Simulation summary

Task: estimate the LAK ΔSCF on r²SCAN geometries result for an In atom (neighbours O at 2.09, 2.10, 2.11, 2.24 and 2.42 Å; nearest metal Ga at 3.05 Å; 3.4 Å from the defect) at interstitial H (charge +1; as a hydroxyl; nearest metals Zn at 2.4 Å, Zn at 2.4 Å, Zn at 2.7 Å, In at 2.8 Å and Ga at 2.9 Å) in InGaZnO$_4$ (amorphous, low density, 5.24 g/cm³) (remark: not checked against measurements; a learned potential made the glass; includes a lasting rearrangement of the glass; without the cell's charged background, about 0.2 eV higher per unit of positive charge).
Answer: E$_B$(In 3d) − ⟨E$_B$(In 3d, defect-free film)⟩ 0.32 eV

Task: estimate the r²SCAN+rVV10//rev-vdW-DF2 result for the reaction CO* → C* + O* on Ni-terminated δ-Ni2Si(100) (axes b < a < c) precovered with 5.7 CO per nm² (surface cell area 1.05 nm²) (remark: the same calculation in rev-vdW-DF2 missed its lab check on clean surfaces' barriers).
Answer: activation barrier relative to the adsorbed reactant 2.02 eV, E$_{TS}$ − E(separately adsorbed products) 0.72 eV, E$_{TS}$ relative to the gas-phase reactant 0.40 eV and coverage-induced shift of the transition-state energy from its clean-surface value, both relative to the gas phase 0.09 eV

Q: What does rev-vdW-DF2 give for the surface-bound O atom on the Sc-terminated ScSi(010) slab (axes c < a < b, the most weakly bound atom of an adsorbed layer of 10.3 O atoms/nm² (6 per cell), with the others left on the surface, most stable site) (remark: metastable, as a structure with a displaced host atom lies lower)?
A: The largest shift in a host atom's position caused by all oxygen atoms in the cell is 0.90 angstrom and the lattice distortion energy of the host per cell, induced by all O atoms together is 5.05 eV.

Task: estimate the RPBE//rev-vdW-DF2 result for the reaction AlH3(N(CH3)3)* → AlH2(N(CH3)3)* + H* on Al-terminated θ-CuAl2(001) precovered with 6.2 I per nm² (surface cell area 1.46 nm²) (remark: any barrier to entering the layer is left out).
Answer: E$_{TS}$ relative to the gas-phase reactant 0.89 eV

Task: estimate the r²SCAN+rVV10 result for the short-circuited W(110)/Pca2_1-HfO$_2$(001)/W(110) heterostructure (8 cation planes thick, bcc W strained to fit the film, abrupt single-domain model, polarization counted from cubic fluorite, with 1/2 O added and 1/2 H added for each outermost cation at its top interface, polarized away from the top interface, at the interface that the polarization points away from) (remark: not checked against measurements).
Answer: interfacial Hf–W contact density (Hf in the film, W in the electrode) 24.2 per nm², d$_{min}$(Hf_film–W_electrode) 3.10 angstrom and mean separation of film Hf and electrode W atoms in contact across the interface 3.57 angstrom

Q: What does RPBE//rev-vdW-DF2 give for Pt(CH$_3$)(CO)$_2$(ads) → Pt(CO)$_2$(ads) + CH$_3$(ads) on Pt(111) (remark: a ligand is bound by another atom than usual; the barrier may be too low, as DFT didn't follow the whole path; an earlier saddle may be higher)?
A: The activation barrier relative to the adsorbed reactant is 0.42 eV.

Q: What does HSE06 give for Ge on Zn's site in zinc-blende ZnSe in F-43m (in its lowest form at each charge) (remark: not checked against measurements)?
A: The change in charged-state formation energy at E$_F$ = VBM, q = +1, hydrostatic ΔV/V = -1.5% is 69 meV, the change in charged-state formation energy at E$_F$ = VBM, q = +1, hydrostatic ΔV/V = +1.5% is -67 meV, the strain-induced shift in formation energy under -2% in-plane biaxial strain on (001), q = +1, E$_F$ = E$_{VBM}$ is 133 meV, the strain-induced shift in formation energy under +2% in-plane biaxial strain on (001), q = +1, E$_F$ = E$_{VBM}$ is 18 meV, the ΔE$_f$ (q = +1, E$_F$ = E$_{VBM}$) at -1% strain under uniaxial stress along [110] is 63 meV and the ΔE$_f$ (q = +1, E$_F$ = E$_{VBM}$) at +1% strain under uniaxial stress along [110] is 4 meV.

Q: What does r²SCAN give for the recoil ejection of WH from the surface of initially bare W(110), then modified (added H: 10.6 per nm²) (kick along the outward normal to the group WH as a whole with ligands that it shared with its neighbours, which has 10 W-W, 2 W-H and 2 H-W bonds to the surface and whose W lies 1.06 Å below the highest atom, 0.85 nm² cell at 0 K)?
A: The average W–W bond distance to the substrate before the kick is 2.90 angstrom, the pre-kick mean W-H bond length to the surface is 1.99 angstrom, the pre-kick mean H-W bond length to the surface is 2.06 angstrom, the r(W–H) within the group, before the kick is 1.89 angstrom, the total Bader charge of the group before recoil is -0.06 e and the Bader charge on the kicked W atom before the kick is 0.36 e.

Task: estimate the r²SCAN with a full core hole result for an O atom (neighbours Zn at 1.91 Å (which has 4 O), Zn at 2.01 Å (5 O), Zn at 2.06 Å (4 O), In at 2.12 Å (6 O)) in a-In-Zn-O (cation ratio In:Zn = 1:2) (undefected host, quenched structure no. 7, broadening width 1 eV, energies corrected to reproduce the experimental peak in ZnO) (remark: not checked against measurements; a learned potential made the glass).
Answer: O K-edge absorption intensity at the top of peak 1 of 3 (as a cross section) 0.86 Mb, absolute height of the 2nd of 3 peaks in the oxygen K-edge absorption spectrum 0.87 Mb and O K-edge absorption cross section at the 3rd of 3 peaks 0.43 Mb

Q: What does optB86b-vdW on r²SCAN geometries give for a La-on-Ti substitution in Ti$_2$AlC in No. 194 (remark: not checked against measurements)?
A: The solution energy of La relative to bulk La and bulk Ti is 2.81 eV.

Task: estimate the rev-vdW-DF2 result for the surface reaction HCOOH* → HCO* + OH* on the (0001) facet of Ru precovered with 0.6 p-cymene nm⁻² (1.59 nm² cell, cymene: p-cymene) (remark: this method missed its lab check on clean surfaces' barriers; the clean surface's cell may differ in width).
Answer: coverage-induced shift of the transition-state energy from its clean-surface value, both relative to the gas phase 0.06 eV

Task: estimate the r²SCAN result for oxygen vacancy near the a-La$_2$O$_3$/a-SiO$_2$ interface (a-SiO$_2$ side, 0.1 Å from interface 2, local coordination 2 La + 1 Si) (remark: one site in one model; a nearby site is lower; a lower state of another sort isn't counted; includes a wider rearrangement of the stack; not converged with the cell's size; the same calculation in HSE06 missed its lab check).
Answer: trap energy E$_T$ − E$_V$ for the +2/0 transition, with respect to the a-La$_2$O$_3$ valence band 2.42 eV

Task: estimate the DD-RSH-CAM result for an interstitial Au atom in α-germanium selenide (remark: this charge state isn't settled).
Answer: minimum Au–Ge interatomic distance in charge state +1 2.42 angstrom, minimum Au–Ge interatomic distance in charge state 0 2.43 angstrom and minimum Au–Se interatomic distance in charge state -1 2.49 angstrom

Task: estimate the r²SCAN+rVV10 result for the band of the C-H stretch of CH2 bonded to C and Ga (the lower in wavenumber of 2 such; one mode per cell) at the reacting site after the step O-H* + GaEt3 → O-GaEt2* + C2H6 on hydroxylated ($\bar{1}$11) surface of monoclinic HfO$_2$ with 2.3 terminal OH/nm² and 2.3 bridging OH/nm² (cell area 1.3 nm²) (remark: such values missed their lab check in r2SCAN+rVV10; the product may have lower forms).
Answer: harmonic normal-mode frequency 2937 cm⁻¹, Morse-corrected vibrational frequency 2800 cm⁻¹ and harmonic band position after H → D exchange 2145 cm⁻¹

Q: What does r²SCAN give for Cl at a vacancy trap on the Ti sublattice of Ti$_2$AlN in No. 194 (Cl adjacent to 3 Ti, after one lattice Al hops into the Ti vacancy, counting the cost of creating the vacancy, Cl$_2$ gas as Cl source, pure Ti as sink for the removed atom) (remark: not checked against measurements)?
A: The dissolution energy neglecting zero-point vibrations is 3.04 eV and the heat of solution with zero-point correction is 3.07 eV.

Q: What does PBEsol on HSE06 geometries give for an Y-on-Hf substitution in hafnium silicate in No. 141 (charge 0, spin 1/2, about C1 symmetry, nucleus: O with 1 Si at 1.60 Å, 1 Hf at 2.14 Å and 1 Y at 2.36 Å, 2.45 Å from the atom with the most spin) (remark: the defect's images may have set the spin's place)?
A: The isotropic ¹⁷O HFCC is -1.95 MHz, the electron–nuclear dipolar coupling constant T for ¹⁷O (A∥ = A$_{iso}$ + 2T) is -13.2 MHz, the ¹⁷O quadrupolar coupling constant C$_Q$ is 3.37 MHz and the ∫(ρ↑ − ρ↓) dV over the atom's Voronoi cell is 0.081 electrons.

Q: What does r²SCAN give for substitutional Mo on Al sites at the Σ3 (111)[1$\bar{1}$0] STGB in CsCl-structured RuAl (boundary loaded with 6.49 solute atoms per nm²) (remark: the solute's site lies off the boundary plane)?
A: The minimum Mo-Ru distance is 2.56 angstrom, the minimum Mo-Al distance is 3.07 angstrom, the net Bader charge of the Mo solute atom is 0.81 e and the expansion normal to the boundary relative to the clean boundary is 0.13 angstrom.

Q: What does r²SCAN+rVV10 give for one O2 molecule on free-standing graphene with a six-atom hole (one ring) whose 6 rim atoms each carry one H (at the transition state for passing through)?
A: The vertical distance from the center of mass (COM) to the sheet's midplane is 0.01 angstrom, the lateral center-of-mass offset from the defect center is 0.00 angstrom, the acute angle of the molecular axis to the layer normal is 19 deg, the net molecular charge (Bader) is -0.30 e, the nearest O–H distance (O in the molecule, H in the sheet) is 1.97 angstrom and the intramolecular O–O distance is 1.269 angstrom.

Q: What does r²SCAN+rVV10 give for the band of the bend of OH bonded to Si (mixed with the Si-O stretch of OH bonded to Si; 3 modes per cell) at the reacting site after the step O-HfCl3* + O → O-HfOCl2* + Cl (earlier: HfCl4 binds at O-H and loses Cl as HCl) on low-cristobalite SiO$_2$(101) (single-silanol coverage: 4.9 nm⁻²) (cell area 1.6 nm²) (remark: such values missed their lab check in r2SCAN+rVV10; the product may have lower forms)?
A: The mean harmonic wavenumber weighted by IR intensity is 911 cm⁻¹.

Q: What does LAK on r²SCAN geometries give for a Zn atom (bonded to 4 O; 3.47 Å from the defect) at an O vacancy with one H 4.2 Å away (charge +1; as H on metal; the missing O was bonded to 3 In and 1 Zn; the metals nearest to the vacant site are In at 2.0 Å, In at 2.3 Å, In at 2.5 Å, Zn at 2.6 Å and Zn at 2.6 Å) in a-In-Zn-O (cation ratio In:Zn = 1:1) (remark: such values missed their lab check; a learned potential made the glass)?
A: The ⁶⁷Zn quadrupolar coupling constant C_Q is 22.5 MHz.

Task: estimate the RPBE at r²SCAN's lattice result for Na on Al's site in α-Al2O3 in R-3c (charge -2, C3 symmetry, atom: the defect's Na, with 6 O as neighbours).
Answer: highest local vibrational mode (LVM) frequency with only this atom allowed to move 431 cm⁻¹

Task: estimate the PBEsol ΔSCF on r²SCAN geometries result for an added N atom (bonded to 1 Ti at 1.84 Å and 3 Hf at 2.18 to 2.63 Å; 2.1 Å into the monoclinic HfO2(010) from the electrode's outer plane) at N on O's site (2.1 Å into the monoclinic HfO2(010) from the electrode's outer plane) in a stack of m-phase HfO$_2$(010) film between TiN(001) contacts with 3.7 added oxygen atoms per square nanometer (remark: atoms' shifts narrowly missed their lab check; one small model of the interface).
Answer: Fermi-level-referenced N 1s binding energy (calibrated with one measured line) 396.09 eV, N 1s binding energy shift with respect to the average peak position within the electrode without the defect -1.29 eV, N 1s binding energy shift due to initial-state effects, relative to the line averaged over the electrode interior before the defect is introduced -1.58 eV and final-state contribution to the N 1s core-level shift relative to the mean line inside the electrode without the defect 0.29 eV

Q: What does r²SCAN give for S at a vacancy trap on the Al sublattice of rhodium aluminide in No. 221 (8 Rh and 5 Al around the S atom, energy to form the vacancy counted, S$_2$ gas as the S source, removed Al placed in a pure Al reservoir) (remark: not checked against measurements)?
A: The dissolution energy neglecting zero-point vibrations is 3.72 eV and the heat of solution with zero-point correction is 3.73 eV.

Q: What does PBEsol on HSE06 geometries give for Nb on Zr's site next to Sr on Zr's site in monoclinic ZrO2 in P21/c (charge 0, spin 1/2, about C1 symmetry, nucleus: Zr with 7 O at 2.04 to 2.32 Å, 3.91 Å from the atom with the most spin) (remark: this charge is never the stable one; the isotropic part is numerically unsure by about 3 MHz; the isotropic part lacks core polarization)?
A: The isotropic hyperfine parameter a for zirconium-91 is -4.30 MHz.